{"formula": "CsIF2", "sg": "P63/mmc", "xc": "WC", "hole mass (harmonic mean over directions) [m_e]": 2.006}